First-principles data

We ran r²SCAN on zinc blende GaN with Ca on 16.7% of the cation sites and Sn on 16.7% of the cation sites (stress-free, one quasi-random Ga32Ca8Sn8N48 cell) (remark: not checked against measurements) and found that its ΔE vs. wurtzite (B4) is 24.5 meV per formula unit. We ran r²SCAN on layered hexagonal (held flat) ZnO with Li on 16.7% of the cation sites and Ga on 16.7% of the cation sites (stress-free, one quasi-random Zn32Li8Ga8O48 cell) (remark: not checked against measurements) and found that its ΔE vs. wurtzite (B4) is 82.1 meV per formula unit. When layered hexagonal (held flat) AlN with Ga on 16.7% of the cation sites and Lu on 16.7% of the cation sites (stress-free, one quasi-random Al32Ga8Lu8N48 cell) is calculated with LDA (remark: not checked against measurements), the ΔE vs. wurtzite (B4) is 200.6 meV per formula unit. We ran LDA on magnesium and germanium co-doped AlN, rocksalt phase, at 16.7% and 16.7% of the cation sites, respectively (stress-free, Al32Mg8Ge8N48 SQS supercell, one configuration) (remark: the same calculation in r2SCAN+rVV10 missed its lab check) and found that its ΔE vs. wurtzite (B4) is 235.6 meV per formula unit.